Calculated properties

orthorhombic LuNi (010) (Pnma) (6.0-Å-thick slab) was studied in SOGGA, where its electron work function equals 3.70 eV.
Bi12S23I (Cm) was studied in HSE06+D3(BJ), where its theoretical max. energy gap near EF equals 1.254 eV, its theoretical ε(lowest unoccupied) − ε(highest occupied) equals 1.254 eV and its largest atomic spin magnetic moment equals 0.528 Bohr magnetons.
Within r2SCAN meta-GGA, tetragonal NbRu3Ge2 (110) (P4/mmm) (10.6-Å-thick slab) is found to have an average nearest-neighbor distance of 2.584 Å, a slab thickness between the outermost nuclei of 9.015 Å and a shortest interatomic distance of 2.494 Å.
LuVO3 perovskite (001) (10.3-Å-thick slab) was studied in WC, where its magnetic moment per atom equals 0.40 Bohr magnetons per atom.
Within DFT (PBEsol), a (0001)-oriented slab of TiCo3 (approx. thickness 8 Å, Pt instead of the outermost Ti) (remark: doubtful) is found to have an electron work function of 5.14 eV.
rhombohedral Sr3Ag2 (R-3) was studied in r2SCAN+SOC, where its DOS within ~0.4 eV of EF equals 0.720 states/eV per atom.
cubic Y6In2C (Fm-3m) was studied in r2SCAN meta-GGA, where its DOS within ~0.4 eV of EF equals 0.673 states/eV per atom.
Within r2SCAN meta-GGA, a substitutional selenium impurity in α-tin (1 out of 32) (remark: doubtful: the average over energy may be far from the value at the Fermi level itself, and can even change the other way) is found to have a DOS within ~0.4 eV of EF of 0.177 states/eV per atom.
Within MS1, Co2IrCu3Al3 (Fmm2) is found to have a theoretical bandgap energy of 0.00 eV.
tetragonal TaNbSn (100) (I4mm) (5.3-Å-thick slab) was studied in r2SCAN meta-GGA, where its average nearest-neighbor distance equals 2.789 Å, its slab thickness between the outermost nuclei equals 3.904 Å and its shortest interatomic distance equals 2.712 Å.
Within MS0, a neutral arsenic interstitial in orthorhombic In4Ga4As3Sb5 (Pmm2) (32-atom supercell, elemental reference states) (remark: doubtful: it includes the strain energy of another functional's geometry) is found to have a formation energy E_f of 2.11 eV.
Ga6NP3As2 (Pm) was studied in DFT (PBEsol), where its volume per atom equals 19.2 A^3/atom.
monoclinic Ti5MnIr6 (P2/m) was studied in r2SCAN meta-GGA (remark: not the ground state), where its longitudinal sound speed in the polycrystalline material equals 5.199 km/s, its speed of sound (shear waves, polycrystal) equals 2.695 km/s and its Debye temperature from elastic wave velocities equals 366.2 K.
Within HSE06 hybrid DFT, a neutral scandium vacancy in tetragonal Sc2FeS4 (I4_1/amd) (28-atom supercell, elemental reference states) (remark: doubtful: it includes the strain energy of another functional's geometry) is found to have a formation energy E_f of 7.78 eV.
Within DFT (PBEsol), monoclinic FeCo2 (001) (C2/m) (15.8-Å-thick slab) is found to have a magnetic moment per atom of 2.04 Bohr magnetons per atom.
monoclinic Hg2MgBe2Se3Te2 (Cm) was studied in mTASK, where its CBM effective mass equals 0.21 m0.